TM predicts that Ca<sub>2</sub>Si<sub>3</sub>GeO<sub>10</sub> [P-1, #2] (remark: doubtful: it includes the strain energy of another functional's geometry) has an E<sub>mix</sub> (ref. CaGe<sub>2</sub>O<sub>5</sub> and CaSi<sub>2</sub>O<sub>5</sub>, both C2/c) of -13.78 meV atom⁻¹. HISS gives Ca<sub>2</sub>SiGe<sub>3</sub>O<sub>10</sub> [P-1, #2] (remark: doubtful: it includes the strain energy of another functional's geometry) an E<sub>mix</sub> (ref. CaGe<sub>2</sub>O<sub>5</sub> and CaSi<sub>2</sub>O<sub>5</sub>, both C2/c) of 26.71 meV atom⁻¹.